K-struvite (KMgPO4·6H2O) was studied in r²SCAN+rVV10 shifted to the HSE06 gap, where its absorption threshold for vertical transitions at α = 1 μm⁻¹ equals 7.87 eV, its calculated absorption onset relative to the band gap equals 1.25 eV, its absorption threshold for vertical transitions at α = 10 μm⁻¹ equals 8.37 eV, its absorption coefficient at 589 nm from direct transitions equals 0.00 per μm and its η_max of an ideal 0.5 μm thick solar cell (direct transitions only) equals 0.0 %.
Within r²SCAN shifted to the HSE06 gap, YIn(AsO4)2 in #119 is found to have an absorption threshold for vertical transitions at α = 1 μm⁻¹ of 5.03 eV, a calculated absorption onset relative to the band gap of 0.52 eV, an absorption threshold for vertical transitions at α = 10 μm⁻¹ of 5.72 eV, an absorption coefficient at 589 nm from direct transitions of 0.00 per μm and a η_max of an ideal 0.5 μm thick solar cell (direct transitions only) of 0.0 %.
Cs2Fe(CO3)2 in #12 was studied in r²SCAN+U shifted to the HSE06 gap, where its absorption threshold for vertical transitions at α = 1 μm⁻¹ equals 5.19 eV, its calculated absorption onset relative to the band gap equals 1.17 eV, its absorption threshold for vertical transitions at α = 10 μm⁻¹ equals 5.35 eV, its absorption coefficient at 589 nm from direct transitions equals 0.00 per μm and its η_max of an ideal 0.5 μm thick solar cell (direct transitions only) equals 0.0 %.
Within r²SCAN shifted to the HSE06 gap, Sr10O(PO4)6 in #143 is found to have an absorption threshold for vertical transitions at α = 1 μm⁻¹ of 4.43 eV, a calculated absorption onset relative to the band gap of 0.18 eV, an absorption threshold for vertical transitions at α = 10 μm⁻¹ of 7.83 eV, an absorption coefficient at 589 nm from direct transitions of 0.00 per μm and a η_max of an ideal 0.5 μm thick solar cell (direct transitions only) of 0.0 %.
SnCl2F2 in P-1 was studied in r²SCAN+rVV10 shifted to the HSE06 gap, where its absorption threshold for vertical transitions at α = 1 μm⁻¹ equals 4.09 eV, its calculated absorption onset relative to the band gap equals 0.08 eV, its absorption threshold for vertical transitions at α = 10 μm⁻¹ equals 5.50 eV, its absorption coefficient at 589 nm from direct transitions equals 0.00 per μm and its η_max of an ideal 0.5 μm thick solar cell (direct transitions only) equals 0.0 %.
Within r²SCAN+rVV10 shifted to the HSE06 gap, lead zirconium bromide (PbZrBr6) in #12 is found to have an absorption threshold for vertical transitions at α = 1 μm⁻¹ of 3.29 eV, a calculated absorption onset relative to the band gap of 0.02 eV, an absorption threshold for vertical transitions at α = 10 μm⁻¹ of 3.36 eV, an absorption coefficient at 589 nm from direct transitions of 0.00 per μm and a η_max of an ideal 0.5 μm thick solar cell (direct transitions only) of 2.3 %.
Cs6Au2HCl3 in #12 was studied in r²SCAN+rVV10 shifted to the HSE06 gap, where its absorption threshold for vertical transitions at α = 1 μm⁻¹ equals 3.61 eV, its calculated absorption onset relative to the band gap equals 0.25 eV, its absorption threshold for vertical transitions at α = 10 μm⁻¹ equals 4.41 eV, its absorption coefficient at 589 nm from direct transitions equals 0.00 per μm and its η_max of an ideal 0.5 μm thick solar cell (direct transitions only) equals 0.8 %.
Within r²SCAN shifted to the HSE06 gap, Rb2GeO3 in P21/c is found to have an absorption threshold for vertical transitions at α = 1 μm⁻¹ of 5.14 eV, a calculated absorption onset relative to the band gap of 0.34 eV, an absorption threshold for vertical transitions at α = 10 μm⁻¹ of 6.04 eV, an absorption coefficient at 589 nm from direct transitions of 0.00 per μm and a η_max of an ideal 0.5 μm thick solar cell (direct transitions only) of 0.0 %.
YNi2SbO6 in R3 was studied in r²SCAN+U shifted to the HSE06 gap, where its absorption threshold for vertical transitions at α = 1 μm⁻¹ equals 4.68 eV, its calculated absorption onset relative to the band gap equals 0.46 eV, its absorption threshold for vertical transitions at α = 10 μm⁻¹ equals 4.97 eV, its absorption coefficient at 589 nm from direct transitions equals 0.00 per μm and its η_max of an ideal 0.5 μm thick solar cell (direct transitions only) equals 0.0 %.
Within r²SCAN+rVV10 shifted to the HSE06 gap, C10H22MgN4O16P4 in #2 is found to have an absorption threshold for vertical transitions at α = 1 μm⁻¹ of 5.84 eV, a calculated absorption onset relative to the band gap of 0.08 eV, an absorption threshold for vertical transitions at α = 10 μm⁻¹ of 5.93 eV, an absorption coefficient at 589 nm from direct transitions of 0.00 per μm and a η_max of an ideal 0.5 μm thick solar cell (direct transitions only) of 0.0 %.
Bi2Si2O7 in #12 was studied in r²SCAN shifted to the HSE06 gap, where its absorption threshold for vertical transitions at α = 1 μm⁻¹ equals 4.82 eV, its calculated absorption onset relative to the band gap equals 1.34 eV, its absorption threshold for vertical transitions at α = 10 μm⁻¹ equals 5.13 eV, its absorption coefficient at 589 nm from direct transitions equals 0.00 per μm and its η_max of an ideal 0.5 μm thick solar cell (direct transitions only) equals 0.1 %.
potassium cadmium chloride (K2CdCl4) in #55 was studied in r²SCAN+rVV10 shifted to the HSE06 gap, where its absorption threshold for vertical transitions at α = 1 μm⁻¹ equals 5.42 eV, its calculated absorption onset relative to the band gap equals 0.36 eV, its absorption threshold for vertical transitions at α = 10 μm⁻¹ equals 5.98 eV, its absorption coefficient at 589 nm from direct transitions equals 0.00 per μm and its η_max of an ideal 0.5 μm thick solar cell (direct transitions only) equals 0.0 %.
Within r²SCAN+U shifted to the HSE06 gap, Na3LiCrSbO6 in C2 is found to have an absorption threshold for vertical transitions at α = 1 μm⁻¹ of 5.06 eV, a calculated absorption onset relative to the band gap of 0.60 eV, an absorption threshold for vertical transitions at α = 10 μm⁻¹ of 6.19 eV, an absorption coefficient at 589 nm from direct transitions of 0.00 per μm and a η_max of an ideal 0.5 μm thick solar cell (direct transitions only) of 0.0 %.
aluminum rubidium sulfate (RbAl(SO4)2) in #12 was studied in r²SCAN shifted to the HSE06 gap, where its absorption threshold for vertical transitions at α = 1 μm⁻¹ equals 9.09 eV, its calculated absorption onset relative to the band gap equals 1.37 eV, its absorption threshold for vertical transitions at α = 10 μm⁻¹ equals 9.76 eV, its absorption coefficient at 589 nm from direct transitions equals 0.00 per μm and its η_max of an ideal 0.5 μm thick solar cell (direct transitions only) equals 0.0 %.
Within r²SCAN shifted to the HSE06 gap, La3PuO7 in Cmcm is found to have an absorption threshold for vertical transitions at α = 1 μm⁻¹ of 3.16 eV, a calculated absorption onset relative to the band gap of 0.20 eV, an absorption threshold for vertical transitions at α = 10 μm⁻¹ of 5.07 eV, an absorption coefficient at 589 nm from direct transitions of 0.00 per μm and a η_max of an ideal 0.5 μm thick solar cell (direct transitions only) of 2.0 %.
Within r²SCAN+U shifted to the HSE06 gap, Co2Nb2O7 in C2/m is found to have an absorption threshold for vertical transitions at α = 1 μm⁻¹ of 4.03 eV, a calculated absorption onset relative to the band gap of 0.26 eV, an absorption threshold for vertical transitions at α = 10 μm⁻¹ of 4.44 eV, an absorption coefficient at 589 nm from direct transitions of 0.00 per μm and a η_max of an ideal 0.5 μm thick solar cell (direct transitions only) of 0.0 %.